Calculated properties

Calculations on monoclinic Sn$_5$C$_3$Si$_2$ (space group Cm, no. 8) with DFT-PBEsol yield a mean density of states in a window of roughly ±0.2 eV centred on E$_F$ of 0.138 states/eV per atom.
Calculations on wolframite-type ScNbO4 (space group P2/c) (+2% uniaxial strain along [001]) with HISS yield a V/N of 11.5 A^3/atom.
With DFT-r2SCAN, we obtain for tetragonal Sc$_2$GaAlN$_4$ (space group P4/mmm, no. 123) (at 4.5 GPa) a calculated min. direct gap of 1.199 eV.
With DFT-HSE06, we obtain for Sc3Bi2Se (space group C2/m) a V/N of 24.6 A^3/atom.
With SevenNet-0 (machine-learned potential), we obtain for Mg2CdZnO4 (space group P-4m2) (-1% uniaxial strain along [001]) a V/N of 13.4 A^3/atom.
With DFT-HSE06, we obtain for tetragonal Y$_2$RuAgC (space group P4/mmm, no. 123) (remark: without LO-TO splitting) a maximum zone-center phonon frequency (no LO-TO splitting) of 713 cm-1.
With DFT-HSE06, we obtain for monoclinic Pb$_2$SiGe$_3$ (space group Cm, no. 8) a bulk elastic modulus of 52 GPa.
With SevenNet-0 (machine-learned potential), we obtain for orthorhombic HfZr$_2$Rh$_6$Ga$_3$ (space group Immm, no. 71) a V/N of 15.9 A^3/atom.
With DFT-PBEsol, we obtain for tetragonal Mg$_2$Zn$_3$S$_5$ (space group I$\bar{4}$m2, no. 119) (on the lattice of Mg2Zn3Se5) a static dielectric constant of 10.4.
With DFT-r2SCAN, we obtain for tetragonal AcSBr (space group P4/nmm, no. 129) (+2.4% uniaxial strain along [001], other dimensions held) (remark: without LO-TO splitting) a maximum zone-center phonon frequency (no LO-TO splitting) of 247 cm-1.
With MACE-MPA-0 (machine-learned potential), we obtain for trigonal Pd$_2$In$_3$ (space group P$\bar{3}$m1, no. 164) (-2.4% uniaxial strain along [0001]) (remark: without LO-TO splitting) a maximum zone-center phonon frequency (no LO-TO splitting) of 194 cm-1.
Calculations on PoTeSe4 (space group P2/m) (+3.6% shear strain between [100] and [010]) with r²SCAN+D3(BJ) (remark: without LO-TO splitting) yield a maximum zone-center phonon frequency (no LO-TO splitting) of 214 cm-1.
Calculations on trigonal In$_4$N$_2$PSb (space group P3m1, no. 156) (-3% biaxial strain in the (0001) plane) with GAM yield a lowest optical-branch frequency at the BZ center (negative for an imaginary mode) of 31.17 cm-1.
With DFT-HSE06, we obtain for cubic Nb$_3$CrC$_4$ (space group Pm$\bar{3}$m, no. 221) a formation enthalpy of -0.46 eV/atom.
With DFT-r2SCAN, we obtain for Mo2CuGa (space group Pmmm) a V/N of 14.3 A^3/atom.
Calculations on Ba4PbTeSe4 (space group I4/m) (on the lattice of Sr4PbTeSe4) with DFT-r2SCAN yield a calculated min. direct gap of 2.232 eV.
Calculations on monoclinic ZrPb$_2$ (space group P2$_1$/m, no. 11) with DFT (LDA) yield a mean density of states in a window of roughly ±0.4 eV centred on E$_F$ of 0.442 states/eV per atom.
With DD-r²SCANH, we obtain for Cu6TaVSe8 (space group P-4m2) a calculated electronic band gap of 1.99 eV.
With DFT-r2SCAN, we obtain for VPd2Pt (space group P4/mmm) a magnetization M of 0.33 μB/atom.
Calculations on NbCr3 (space group Immm) with TM yield a formation enthalpy of 0.15 eV/atom.
With PET-OMAD-S (machine-learned potential), we obtain for cubic MgPtCuGa (space group F$\bar{4}$3m, no. 216) a VRH shear modulus G of 20.49 GPa, an isotropic Young's modulus in the Voigt–Reuss–Hill (VRH) scheme of 58.31 GPa, an elastic modulus C$_{11}$ of 126.9 GPa, an elastic modulus C$_{12}$ of 125.5 GPa, an elastic modulus C$_{44}$ of 64.95 GPa and a VRH Poisson's ratio of 0.423.
Calculations on orthorhombic Cu$_2$IrAg (space group Pmmm, no. 47) with DFT-r2SCAN yield a λ of 0.533 and a 300 K electron mean free path of 5.114 nm.
Calculations on orthorhombic V$_5$Pd (space group Cmmm, no. 65) with DFT-HSE06 yield a mean density of states in a window of roughly ±0.2 eV centred on E$_F$ of 0.600 states/eV per atom.
With DFT-PBEsol, we obtain for HfPt2Ag (space group P4/mmm) a V/N of 16.6 A^3/atom.